Relaxed structures from a DFT study of Sb substituting for Si at the coincidence interface of Si-terminated NiSi2(111) with Ta-terminated WC-type TaN(0001)

They can include metastable forms and reference structures, such as a clean host or a free molecule. Learned potentials proposed many of the starting structures, and made any amorphous part.

A periodic cell (N36Ni35SbSi69Ta48), relaxed in r2SCAN with the first 45 atoms held:
189
Lattice="9.52 3.2978 0 -7.616 6.5957 0 0 0 26.9676" pbc="T T T"
Si 3.81 4.396 0.139
N -1.902 5.495 21.661
N 4.791 1.666 21.769
N 1.925 2.19 21.811
N -0.964 2.732 21.757
N 6.663 3.867 21.811
N 0.955 4.912 21.769
N -4.764 6.065 21.757
N -7.614 6.595 21.839
N 5.684 6.611 21.769
N 2.842 7.132 21.811
N 0.023 7.69 21.757
N 3.81 4.396 21.869
Ta -2.245 3.911 23.131
Ta -0.358 5.991 23.131
Ta -3.103 6.585 23.131
Ta 6.404 2.234 23.228
Ta 0.64 3.231 23.228
Ta 4.386 7.724 23.228
Ta -1.256 1.156 23.312
Ta -5.983 7.106 23.312
Ta 1.533 8.225 23.312
Ta 3.572 2.708 23.351
Ta 5.392 5.034 23.351
Ta 2.467 5.447 23.351
Si -1.953 3.098 25.421
Si 5.538 3.337 25.393
Si 2.029 3.43 25.393
Si 3.864 6.422 25.393
Si -7.614 6.595 25.382
Si -3.953 6.738 25.421
Si 0.2 6.65 25.421
Ni -1.902 5.495 25.767
Ni 0.037 2.178 26.053
Ni -5.744 5.476 26.053
Ni 0.002 8.833 26.053
Ni 3.757 2.24 26.371
Ni 5.704 5.428 26.371
Ni 1.97 5.52 26.371
Si -3.798 4.416 26.811
Si -0.019 4.393 26.811
Si -1.889 7.677 26.811
Si 1.878 1.098 26.934
Si 7.633 4.372 26.934
Si 1.92 7.719 26.934
Si -1.921 5.502 1.286
Si -0.022 2.2 1.427
Si -5.735 5.508 1.428
Si -0.016 8.799 1.426
Si 3.777 2.223 1.621
Si 1.902 5.496 1.617
Si 5.674 5.491 1.619
Ni -0.068 4.382 2.22
Ni -3.827 4.458 2.22
Ni -1.886 7.672 2.216
Ni 1.841 1.086 2.293
Ni 7.623 4.388 2.284
Ni 1.881 7.739 2.276
Ni 3.783 4.405 2.438
Si -1.955 3.31 3.021
Si 5.707 3.282 3.045
Si -3.822 6.628 3.025
Si -0.014 6.583 3.018
Si 3.787 6.636 3.044
Si 1.848 3.3 3.053
Si 9.485 3.301 3.081
Si 1.831 1.105 4.608
Si -0.08 4.392 4.561
Si 7.568 4.409 4.596
Si -3.862 4.46 4.564
Si -1.921 7.69 4.556
Si 1.853 7.721 4.59
Si 3.756 4.413 4.679
Ni -2.006 3.316 5.349
Ni -0.022 6.574 5.336
Ni 1.835 3.312 5.366
Ni 5.671 3.289 5.354
Ni 9.442 3.303 5.407
Ni 3.762 6.636 5.353
Ni -3.846 6.667 5.355
Si -0.083 2.227 6.084
Si -5.746 5.533 6.097
Si -1.965 5.524 6.126
Si 5.633 5.494 6.14
Si -0.076 8.774 6.132
Si 3.752 2.24 6.182
Si 1.87 5.51 6.163
Si -2.029 3.341 7.69
Si 1.823 3.332 7.693
Si 5.611 3.295 7.692
Si 9.411 3.312 7.711
Si -0.088 6.619 7.664
Si 3.74 6.63 7.688
Si -3.873 6.653 7.706
Ni -0.094 2.241 8.328
Ni -5.772 5.519 8.357
Ni -1.999 5.546 8.413
Ni 5.575 5.49 8.443
Ni -0.154 8.769 8.426
Ni 3.731 2.26 8.525
Ni 1.854 5.522 8.502
Si 7.516 4.399 9.124
Si -0.113 4.508 9.122
Si 1.807 7.754 9.144
Si 1.807 1.111 9.153
Si -3.86 4.445 9.278
Si 3.673 4.412 9.389
Si -2.04 7.631 9.463
Si 5.495 5.505 10.723
Si -5.851 5.564 10.655
Si -0.199 8.827 10.736
Si 3.714 2.238 10.893
Si 1.752 5.566 10.916
Sb -0.207 2.662 10.976
Ni 1.757 1.135 11.404
Ni 7.507 4.372 11.383
Ni 1.776 7.859 11.364
Ni -4.083 4.376 11.539
Ni 3.685 4.449 11.81
Ni -2.104 7.801 11.899
Si 9.438 3.321 12.365
Ni 0.232 4.745 12.449
Si -4.259 6.546 12.388
Si 3.496 6.756 12.393
Si 0.03 7.061 12.438
Si 1.959 3.17 12.538
Si 5.711 3.481 12.474
Si -2.068 5.364 12.491
Si -2.783 2.75 12.646
Ta 1.611 0.583 14.441
Ta 1.63 8.201 14.442
Ta -5.001 4.419 14.533
Ta 8.211 4.391 14.474
Ta 2.545 5.437 14.523
Ta 3.554 2.759 14.581
Ta 5.356 4.941 14.61
Ta -3.124 6.64 14.63
Ta -1.248 8.74 14.586
Ta 0.609 3.268 14.666
Ta -2.183 3.864 14.693
Ta -0.313 5.999 14.664
N -7.605 6.59 15.927
N 1.935 2.197 16.018
N 6.666 3.834 16.011
N 3.793 4.38 16.046
N -4.75 6.064 16.006
N 2.892 7.126 15.964
N 0.047 7.687 16.029
N 4.787 1.667 16.072
N -0.954 2.713 16.075
N -3.799 3.29 16.059
N 0.971 4.929 16.063
N -1.891 5.506 16.101
Ta -5.073 4.397 17.448
Ta 8.262 4.38 17.447
Ta -6.022 7.14 17.432
Ta 1.611 8.243 17.425
Ta 3.5 2.745 17.479
Ta 0.647 3.284 17.486
Ta -2.216 3.837 17.493
Ta 5.4 4.941 17.479
Ta 2.552 5.496 17.464
Ta -0.294 6.048 17.485
Ta -3.167 6.601 17.477
Ta -1.248 8.795 17.468
N 4.771 1.66 18.912
N 1.917 2.187 18.915
N -0.943 2.727 18.911
N 6.675 3.849 18.913
N 3.814 4.395 18.928
N 0.976 4.938 18.913
N -1.896 5.496 18.899
N -4.766 6.047 18.894
N -7.606 6.589 18.897
N 5.704 6.588 18.91
N 2.86 7.143 18.902
N 0.024 7.703 18.901
Ta -2.224 3.836 20.325
Ta -0.299 6.043 20.323
Ta -3.173 6.605 20.321
Ta 4.432 7.695 20.349
Ta 1.589 0.55 20.363
Ta 6.362 2.208 20.355
Ta 3.501 2.752 20.387
Ta 0.647 3.281 20.359
Ta 8.255 4.388 20.368
Ta 5.392 4.946 20.387
Ta 2.548 5.488 20.384
Ta 1.598 8.243 20.362

A periodic cell (N36Ni35SbSi69Ta48), relaxed in r2SCAN with the first 45 atoms held:
189
Lattice="9.52 3.2978 0 -7.616 6.5957 0 0 0 26.9676" pbc="T T T"
Si 3.81 4.396 0.139
N -1.902 5.495 21.661
N 4.791 1.666 21.769
N 1.925 2.19 21.811
N -0.964 2.732 21.757
N 6.663 3.867 21.811
N 0.955 4.912 21.769
N -4.764 6.065 21.757
N -7.614 6.595 21.839
N 5.684 6.611 21.769
N 2.842 7.132 21.811
N 0.023 7.69 21.757
N 3.81 4.396 21.869
Ta -2.245 3.911 23.131
Ta -0.358 5.991 23.131
Ta -3.103 6.585 23.131
Ta 6.404 2.234 23.228
Ta 0.64 3.231 23.228
Ta 4.386 7.724 23.228
Ta -1.256 1.156 23.312
Ta -5.983 7.106 23.312
Ta 1.533 8.225 23.312
Ta 3.572 2.708 23.351
Ta 5.392 5.034 23.351
Ta 2.467 5.447 23.351
Si -1.953 3.098 25.421
Si 5.538 3.337 25.393
Si 2.029 3.43 25.393
Si 3.864 6.422 25.393
Si -7.614 6.595 25.382
Si -3.953 6.738 25.421
Si 0.2 6.65 25.421
Ni -1.902 5.495 25.767
Ni 0.037 2.178 26.053
Ni -5.744 5.476 26.053
Ni 0.002 8.833 26.053
Ni 3.757 2.24 26.371
Ni 5.704 5.428 26.371
Ni 1.97 5.52 26.371
Si -3.798 4.416 26.811
Si -0.019 4.393 26.811
Si -1.889 7.677 26.811
Si 1.878 1.098 26.934
Si 7.633 4.372 26.934
Si 1.92 7.719 26.934
Si -1.89 5.477 1.288
Si 0.018 2.17 1.432
Si -5.699 5.477 1.428
Si 0.024 8.772 1.431
Si 3.83 2.192 1.619
Si 1.944 5.459 1.62
Si 5.721 5.461 1.62
Ni -0.029 4.347 2.22
Ni -3.786 4.427 2.225
Ni -1.838 7.638 2.231
Ni 1.902 1.051 2.287
Ni 7.674 4.353 2.287
Ni 1.923 7.694 2.279
Ni 3.84 4.372 2.436
Si -1.91 3.273 3.026
Si 1.905 3.262 3.036
Si 0.038 6.538 3.035
Si -3.763 6.586 3.046
Si 5.761 3.246 3.054
Si 3.841 6.595 3.054
Si 1.934 9.852 3.063
Si 1.951 1.038 4.603
Si 0.004 4.325 4.56
Si 7.67 4.334 4.599
Si -3.773 4.392 4.571
Si -1.823 7.622 4.578
Si 1.945 7.635 4.594
Si 3.862 4.347 4.679
Ni 1.937 3.251 5.332
Ni -1.923 3.241 5.353
Ni 5.776 3.226 5.366
Ni 0.074 6.488 5.369
Ni -3.73 6.586 5.394
Ni 3.86 6.558 5.371
Ni 1.956 9.811 5.371
Si 0.028 2.153 6.027
Si -5.629 5.445 6.127
Si 0.046 8.696 6.109
Si 3.852 2.176 6.177
Si -1.846 5.43 6.178
Si 1.975 5.423 6.188
Si 5.737 5.422 6.185
Si -1.872 3.233 7.697
Si 1.962 3.246 7.665
Si 5.755 3.204 7.704
Si -3.683 6.528 7.748
Si 0.064 6.473 7.724
Si 3.886 6.509 7.71
Si 1.979 9.763 7.657
Ni 0.069 2.09 8.246
Ni -5.598 5.389 8.411
Ni 0.036 8.68 8.376
Ni 3.868 2.171 8.502
Ni -1.808 5.394 8.489
Ni 2.007 5.388 8.534
Ni 5.725 5.394 8.515
Si 1.984 0.994 9.116
Si 7.702 4.31 9.067
Si 1.956 7.626 9.158
Si -3.67 4.332 9.38
Si 0.071 4.32 9.403
Si -1.864 7.569 9.393
Si 3.857 4.323 9.464
Si 0.136 2.06 10.472
Si 0.074 8.782 10.648
Si -5.626 5.445 10.689
Si 3.852 2.22 10.899
Si 5.691 5.439 10.872
Si 1.963 5.483 10.915
Ni 7.756 4.318 11.287
Ni 1.895 1.08 11.385
Ni 1.996 7.767 11.379
Ni -3.794 4.319 11.725
Ni -1.814 7.952 11.667
Ni 3.845 4.381 11.934
Sb -1.424 3.176 12.283
Si -7.579 6.574 12.34
Si 1.949 3.156 12.435
Ni 0.4 4.873 12.423
Si 3.741 6.646 12.394
Si 5.962 3.5 12.458
Si -1.946 5.819 12.491
Si -4.346 6.391 12.543
Si 0.178 7.166 12.502
Ta 8.181 4.393 14.43
Ta 1.593 0.599 14.47
Ta 2.523 5.471 14.502
Ta 1.612 8.239 14.49
Ta 3.52 2.777 14.567
Ta 0.588 3.294 14.608
Ta -5.058 4.442 14.587
Ta 5.335 4.986 14.562
Ta -1.259 8.75 14.58
Ta -2.325 3.889 14.673
Ta -0.326 6.005 14.677
Ta -3.142 6.67 14.668
N -0.009 0.017 15.939
N 1.912 2.227 16.012
N -0.997 2.742 16.023
N 6.638 3.851 15.985
N 3.793 4.402 16.019
N 0.952 4.938 16.048
N -4.778 6.091 16.034
N 2.861 7.138 15.993
N 0.027 7.699 16.035
N 4.764 1.689 16.077
N -1.913 5.506 16.104
N 5.68 6.6 16.075
Ta 1.574 0.566 17.44
Ta 8.241 4.399 17.43
Ta 1.591 8.257 17.439
Ta 6.351 2.213 17.466
Ta 3.483 2.763 17.473
Ta 0.627 3.297 17.465
Ta -2.236 3.847 17.485
Ta -5.093 4.411 17.466
Ta 5.384 4.949 17.468
Ta 2.537 5.504 17.458
Ta -0.312 6.055 17.487
Ta -3.183 6.614 17.49
N -0.005 0.007 18.896
N 4.759 1.672 18.913
N 1.904 2.2 18.911
N -0.955 2.737 18.899
N 6.663 3.859 18.906
N 3.803 4.404 18.923
N 0.964 4.943 18.906
N -1.907 5.502 18.9
N -4.78 6.059 18.902
N 5.692 6.594 18.911
N 2.846 7.149 18.907
N 0.011 7.711 18.902
Ta -2.231 3.84 20.323
Ta -0.305 6.047 20.322
Ta -3.179 6.611 20.324
Ta 1.582 0.556 20.365
Ta 6.356 2.214 20.354
Ta 3.495 2.758 20.386
Ta 0.639 3.286 20.353
Ta 8.248 4.394 20.363
Ta 5.385 4.95 20.384
Ta 2.541 5.492 20.382
Ta 4.426 7.699 20.353
Ta 1.591 8.249 20.364

A slab (N36Ni35SbSi69Ta48), relaxed in r2SCAN with the first 45 atoms held:
189
Lattice="9.52 3.2978 0 -7.616 6.5957 0 0 0 37.73" pbc="T T F"
N -1.901 5.497 13.609
N 4.792 1.668 13.718
N -0.963 2.733 13.705
N 0.956 4.913 13.718
N -4.764 6.067 13.705
N 5.685 6.612 13.718
N 0.023 7.691 13.705
N 0.003 0 13.788
N 1.926 2.192 13.76
N 6.664 3.868 13.76
N 3.811 4.398 13.818
N 2.843 7.133 13.76
Ta -2.244 3.912 15.079
Ta -0.357 5.992 15.079
Ta -3.102 6.586 15.079
Ta 6.405 2.235 15.177
Ta 0.641 3.232 15.177
Ta 4.386 7.726 15.177
Ta -1.255 1.158 15.26
Ta 3.573 2.709 15.299
Ta 5.392 5.036 15.299
Ta 2.468 5.448 15.299
Ta -5.982 7.107 15.26
Ta 1.534 8.226 15.26
Si 0.003 0 17.331
Si 5.538 3.339 17.341
Si 2.03 3.431 17.341
Si 3.864 6.423 17.341
Si -1.952 3.1 17.37
Si -3.952 6.74 17.37
Si 0.2 6.652 17.37
Ni -1.901 5.497 17.716
Ni 0.037 2.179 18.001
Ni -5.744 5.477 18.001
Ni 0.003 8.835 18.001
Ni 3.757 2.242 18.319
Ni 5.705 5.429 18.319
Ni 1.97 5.522 18.319
Si -3.797 4.417 18.76
Si -0.018 4.395 18.76
Si -1.888 7.679 18.76
Si 1.878 1.1 18.882
Si 7.633 4.373 18.882
Si 1.921 7.72 18.882
Si 3.811 4.398 19.055
Sb -7.611 6.593 4.27
Ta 1.638 0.57 6.504
Ta -1.307 1.134 6.503
Ta 6.375 2.21 6.498
Ta 3.523 2.747 6.515
Ta 0.633 3.272 6.498
Ta -2.248 3.856 6.503
Ta -5.097 4.416 6.498
Ta 5.383 4.973 6.514
Ta 2.526 5.473 6.515
Ta -0.305 6.017 6.503
Ta -3.15 6.619 6.504
Ta 1.581 8.194 6.504
N 0.003 0.001 7.945
N 4.776 1.658 7.976
N 1.915 2.205 7.988
N -0.951 2.755 7.982
N -3.819 3.306 7.975
N 6.657 3.852 7.988
N 3.811 4.398 7.99
N 0.955 4.933 7.976
N -1.901 5.497 7.972
N -4.751 6.046 7.982
N 2.861 7.136 7.988
N 0 7.691 7.982
Ta 1.589 0.551 9.395
Ta -1.267 1.099 9.395
Ta 6.353 2.203 9.396
Ta 3.496 2.751 9.41
Ta 0.639 3.294 9.396
Ta -2.222 3.847 9.387
Ta -5.079 4.399 9.396
Ta 5.394 4.949 9.41
Ta 2.542 5.494 9.41
Ta -0.312 6.045 9.387
Ta -3.17 6.6 9.387
Ta 1.591 8.246 9.395
N 4.767 1.66 10.847
N -0.948 2.741 10.842
N 0.962 4.939 10.847
N -1.901 5.497 10.82
N -4.764 6.05 10.843
N 5.704 6.595 10.847
N 0.009 7.7 10.843
N 0.003 0.001 10.856
N 1.912 2.197 10.859
N 6.666 3.854 10.858
N 3.811 4.398 10.871
N 2.854 7.143 10.858
Ta 1.588 0.554 12.313
Ta 6.357 2.21 12.296
Ta 3.499 2.755 12.328
Ta 0.643 3.286 12.296
Ta -2.226 3.84 12.257
Ta 8.251 4.394 12.312
Ta 5.39 4.95 12.328
Ta 2.543 5.489 12.328
Ta -0.304 6.044 12.257
Ta -3.173 6.607 12.257
Ta 4.432 7.697 12.296
Ta 1.594 8.245 12.313
Si -1.901 5.497 20.22
Si -0.003 2.199 20.357
Si -5.707 5.502 20.358
Si 0.007 8.791 20.357
Si 3.802 2.223 20.546
Si 1.932 5.493 20.546
Si 5.7 5.478 20.546
Ni 1.87 1.086 21.211
Ni -3.796 4.439 21.154
Ni -0.038 4.384 21.154
Ni 7.65 4.372 21.211
Ni -1.869 7.667 21.152
Ni 1.914 7.734 21.212
Ni 3.811 4.397 21.388
Si -1.915 3.291 21.958
Si 1.873 3.289 21.997
Si 5.739 3.272 21.996
Si -7.612 6.596 22.026
Si -3.802 6.612 21.956
Si 0.016 6.586 21.957
Si 3.822 6.629 21.997
Si 1.889 1.096 23.543
Si -3.793 4.421 23.512
Si -0.019 4.394 23.512
Si 7.636 4.383 23.544
Si -1.883 7.677 23.511
Si 1.916 7.716 23.545
Si 3.814 4.398 23.648
Ni -1.914 3.28 24.289
Ni 1.874 3.296 24.322
Ni 5.737 3.271 24.322
Ni -3.812 6.62 24.288
Ni 0.028 6.594 24.289
Ni 3.827 6.628 24.323
Ni 0.004 0.002 24.353
Si -1.901 5.498 25.03
Si -0.014 2.2 25.12
Si 3.802 2.205 25.103
Si -5.7 5.513 25.119
Si 1.916 5.504 25.104
Si 5.716 5.487 25.104
Si 0.012 8.781 25.12
Si 0.003 0.003 26.671
Si -1.902 3.304 26.657
Si 1.878 3.315 26.675
Si 5.717 3.268 26.675
Si -3.802 6.597 26.656
Si -0.001 6.596 26.657
Si 3.838 6.617 26.676
Ni -1.902 5.5 27.276
Ni 0.003 2.198 27.429
Ni 3.795 2.208 27.41
Ni -5.713 5.5 27.428
Ni 1.919 5.509 27.41
Ni 5.716 5.482 27.411
Ni 0.004 8.8 27.429
Si 1.911 1.095 28.212
Si 3.808 4.401 28.203
Si 7.62 4.41 28.213
Si 1.894 7.697 28.212
Si -3.736 4.439 28.254
Si -0.07 4.444 28.256
Si -1.907 7.617 28.255
Si 0.041 2.185 29.795
Si 3.802 2.208 29.785
Si -5.741 5.468 29.793
Si 1.918 5.497 29.786
Si 5.709 5.484 29.785
Si -0.008 8.835 29.794
Ni 1.946 1.049 30.486
Ni -3.893 4.34 30.498
Ni 0.092 4.351 30.499
Ni 3.809 4.398 30.482
Ni 7.64 4.457 30.487
Ni 1.84 7.684 30.485
Ni -1.91 7.798 30.498
Si -1.897 3.464 30.971
Si -3.669 6.508 30.973
Si -0.148 6.519 30.972
Si 0 0.001 31.202
Si 1.935 3.255 31.207
Si 5.735 3.347 31.208
Si 3.754 6.594 31.207

A slab (N36Ni35SbSi69Ta48), relaxed in r2SCAN with the first 45 atoms held:
189
Lattice="9.52 3.2978 0 -7.616 6.5957 0 0 0 37.73" pbc="T T F"
N -1.901 5.497 13.609
N 4.792 1.668 13.718
N -0.963 2.733 13.705
N 0.956 4.913 13.718
N -4.764 6.067 13.705
N 5.685 6.612 13.718
N 0.023 7.691 13.705
N 0.003 0 13.788
N 1.926 2.192 13.76
N 6.664 3.868 13.76
N 3.811 4.398 13.818
N 2.843 7.133 13.76
Ta -2.244 3.912 15.079
Ta -0.357 5.992 15.079
Ta -3.102 6.586 15.079
Ta 6.405 2.235 15.177
Ta 0.641 3.232 15.177
Ta 4.386 7.726 15.177
Ta -1.255 1.158 15.26
Ta 3.573 2.709 15.299
Ta 5.392 5.036 15.299
Ta 2.468 5.448 15.299
Ta -5.982 7.107 15.26
Ta 1.534 8.226 15.26
Si 0.003 0 17.331
Si 5.538 3.339 17.341
Si 2.03 3.431 17.341
Si 3.864 6.423 17.341
Si -1.952 3.1 17.37
Si -3.952 6.74 17.37
Si 0.2 6.652 17.37
Ni -1.901 5.497 17.716
Ni 0.037 2.179 18.001
Ni -5.744 5.477 18.001
Ni 0.003 8.835 18.001
Ni 3.757 2.242 18.319
Ni 5.705 5.429 18.319
Ni 1.97 5.522 18.319
Si -3.797 4.417 18.76
Si -0.018 4.395 18.76
Si -1.888 7.679 18.76
Si 1.878 1.1 18.882
Si 7.633 4.373 18.882
Si 1.921 7.72 18.882
Si 3.811 4.398 19.055
Sb -1.9 5.501 4.264
Ta 1.576 0.58 6.513
Ta 3.464 2.76 6.515
Ta 0.618 3.317 6.498
Ta -2.229 3.796 6.494
Ta -5.051 4.407 6.498
Ta 8.236 4.373 6.513
Ta 5.404 4.917 6.515
Ta 2.565 5.519 6.515
Ta -0.263 6.067 6.495
Ta -3.212 6.634 6.495
Ta 1.621 8.244 6.513
Ta -1.272 8.771 6.498
N -1.901 5.498 7.93
N 0.003 0.002 7.988
N 4.758 1.663 7.983
N 1.898 2.209 7.981
N -0.946 2.738 7.982
N 6.664 3.837 7.981
N 3.811 4.399 7.991
N 0.968 4.946 7.983
N -4.769 6.051 7.983
N 5.706 6.588 7.983
N 2.871 7.15 7.981
N 0.011 7.705 7.982
Ta 1.587 0.554 9.406
Ta -1.268 1.098 9.406
Ta 6.35 2.2 9.396
Ta 3.492 2.753 9.41
Ta 0.637 3.299 9.396
Ta -2.22 3.847 9.376
Ta -5.074 4.399 9.396
Ta 5.396 4.946 9.41
Ta 2.545 5.498 9.41
Ta -0.312 6.048 9.377
Ta -3.172 6.6 9.377
Ta 1.593 8.247 9.406
N 4.764 1.659 10.845
N -0.949 2.743 10.843
N 0.962 4.943 10.845
N -1.901 5.498 10.814
N -4.763 6.05 10.843
N 5.707 6.593 10.845
N 0.009 7.7 10.843
N 0.003 0.001 10.863
N 1.91 2.2 10.861
N 6.665 3.851 10.861
N 3.811 4.398 10.871
N 2.857 7.144 10.861
Ta 1.588 0.555 12.316
Ta 6.357 2.209 12.296
Ta 3.499 2.755 12.328
Ta 0.642 3.288 12.296
Ta -2.226 3.841 12.254
Ta 8.251 4.394 12.316
Ta 5.39 4.949 12.328
Ta 2.544 5.49 12.328
Ta -0.305 6.044 12.254
Ta -3.173 6.607 12.254
Ta 4.433 7.697 12.296
Ta 1.594 8.245 12.316
Si -1.9 5.498 20.22
Si -0.002 2.199 20.357
Si -5.707 5.503 20.358
Si 0.008 8.791 20.358
Si 3.803 2.223 20.546
Si 1.932 5.494 20.546
Si 5.7 5.478 20.546
Ni 1.871 1.086 21.211
Ni -3.795 4.439 21.154
Ni -0.037 4.385 21.154
Ni 7.651 4.373 21.212
Ni -1.868 7.667 21.152
Ni 1.914 7.734 21.213
Ni 3.812 4.397 21.389
Si -1.914 3.292 21.958
Si 1.874 3.29 21.997
Si 5.74 3.273 21.996
Si -7.612 6.596 22.026
Si -3.801 6.612 21.957
Si 0.016 6.586 21.957
Si 3.823 6.629 21.998
Si 1.891 1.097 23.544
Si -3.792 4.422 23.512
Si -0.017 4.395 23.512
Si 7.637 4.384 23.544
Si -1.882 7.677 23.511
Si 1.918 7.716 23.545
Si 3.815 4.399 23.648
Ni -1.913 3.281 24.289
Ni 1.876 3.297 24.323
Ni 5.738 3.271 24.322
Ni -3.811 6.62 24.288
Ni 0.029 6.594 24.289
Ni 3.828 6.629 24.323
Ni 0.006 0.003 24.354
Si -1.9 5.498 25.031
Si -0.012 2.201 25.121
Si 3.803 2.206 25.104
Si -5.699 5.514 25.12
Si 1.917 5.504 25.104
Si 5.718 5.488 25.105
Si 0.013 8.782 25.12
Si 0.005 0.004 26.672
Si -1.9 3.305 26.657
Si 1.879 3.315 26.676
Si 5.719 3.269 26.675
Si -3.8 6.598 26.656
Si 0.001 6.597 26.657
Si 3.84 6.617 26.677
Ni -1.9 5.5 27.276
Ni 0.005 2.199 27.429
Ni 3.797 2.209 27.411
Ni -5.711 5.501 27.429
Ni 1.921 5.51 27.411
Ni 5.718 5.483 27.411
Ni 0.007 8.801 27.429
Si 1.913 1.096 28.212
Si 3.81 4.402 28.203
Si 7.622 4.41 28.213
Si 1.896 7.697 28.212
Si -3.734 4.44 28.254
Si -0.068 4.445 28.256
Si -1.905 7.618 28.255
Si 0.044 2.186 29.795
Si 3.805 2.209 29.786
Si -5.739 5.469 29.794
Si 1.92 5.498 29.786
Si 5.712 5.485 29.786
Si -0.006 8.836 29.794
Ni 1.949 1.05 30.486
Ni -3.89 4.341 30.498
Ni 0.095 4.352 30.5
Ni 3.812 4.399 30.483
Ni 7.643 4.458 30.487
Ni 1.843 7.685 30.486
Ni -1.908 7.799 30.499
Si -1.895 3.465 30.972
Si -3.667 6.509 30.974
Si -0.145 6.52 30.973
Si 0.003 0.002 31.203
Si 1.937 3.256 31.208
Si 5.737 3.348 31.208
Si 3.756 6.595 31.207
